Computed values

| compound | case | functional | remark | C_Q(¹⁷O) [MHz] |
|---|---|---|---|---|
| InGaZnO4 (amorphous, low density, 4.75 g/cm³) | O atom (bonded to 2 Ga and 1 Zn; 3.04 Å from the defect) at an O vacancy (charge 0; the missing O was bonded to 2 In and 1 Ga; nearest metals In at 1.5 Å, Ga at 1.9 Å, Zn at 3.0 Å, In at 3.1 Å and Ga at 3.4 Å) | HSE06 on r²SCAN geometries | such values missed their lab check; a learned potential made the glass; includes a lasting rearrangement of the glass; the sign means little, as η is near 1 | 5.61 |